Calculated properties

compound & symmetry & method & result \\
\hline
C24H24Cl2CuN8O10 & P-1 & r2SCAN+rVV10 & N 2p electron count per atom (filled states) 3.3; occupied N 2p band center relative to the valence band maximum -5.16 eV; H 1s electron count per atom (filled states) 0.6; occupied H 1s band center relative to the valence band maximum -5.83 eV; Cl 3p electron count per atom (filled states) 1.4; occupied Cl 3p band center relative to the valence band maximum -8.09 eV \\
tetragonal CdGa₂Po₄ & I-4, no. 82 & r2SCAN+rVV10 & convex hull distance ΔE_hull 0.0 meV per atom; E_coh per atom 2.70 eV atom⁻¹; density 7.45 g/cc; formation enthalpy with spin-orbit coupling -0.169 eV atom⁻¹ \\
orthorhombic Cs₂BeTe₂ & Ibam, no. 72 & r2SCAN+rVV10 & electron band mass 0.70 m0 \\
orthorhombic Sr₃Ru₂Ge₇ & Cmmm, no. 65 & r2SCAN meta-GGA & width of the hyperbolic region 0.00 eV; average interband ε₂ between 800 and 2500 nm 37 \\
monoclinic Tl₂(SeO₃)₃ & P2₁/c, no. 14 & r2SCAN+rVV10 & Tl 6s electron count per atom (filled states) 0.8; occupied Tl 6s band center relative to the valence band maximum -5.31 eV; Tl 6p electron count per atom (filled states) 0.8; occupied Tl 6p band center relative to the valence band maximum -3.45 eV; Se 4p electron count per atom (filled states) 2.1; occupied Se 4p band center relative to the valence band maximum -4.36 eV \\
hexagonal Sr₃WN₃ & P6₃/m, no. 176 & r2SCAN meta-GGA & bulk modulus 61 GPa \\
monoclinic Y₃IrZn₃ & C2/m, no. 12 & r2SCAN meta-GGA & imaginary part of the dielectric constant due to interband transitions at 3 eV 9.9; imaginary part of the dielectric constant due to interband transitions at 5 eV 5.3 \\
hexagonal Sr₂Cu₂SbAs & P-6m2, no. 187 & r2SCAN meta-GGA & average Bader charge of Sr 1.42 e; average Bader charge of Cu -0.20 e; average Bader charge of Sb -1.11 e; average Bader charge of As -1.33 e \\
monoclinic Rb₂InBr₃ & C2/c, no. 15 & r2SCAN+rVV10 & occupied Br 4p band center relative to the valence band maximum -2.11 eV \\
monoclinic C₁₆H₁₂N₈Zn & C2/c, no. 15 & r2SCAN+rVV10 & hole effective mass at 16 degrees from the direction perpendicular to the bc plane 7.2 m0; valence-band hole effective mass at an angle of 16° to c 36 m0; mh* along b 49 m0 \\
tetragonal La₂Cu₃SnGe₄ & P-4m2, no. 115 & r2SCAN meta-GGA & width of the hyperbolic region 0.00 eV; average interband ε₂ between 800 and 2500 nm 40 \\
orthorhombic Mg₅TaPt₆ & Cmmm, no. 65 & r2SCAN meta-GGA & electric field gradient Vzz at Ta -4.25 ×10²¹ V/m²; EFG asymmetry parameter η at the Ta site 0.53; Ta quadrupolar coupling magnitude 326 MHz; position of the highest-frequency peak in the tantalum NQR spectrum 67.8 MHz \\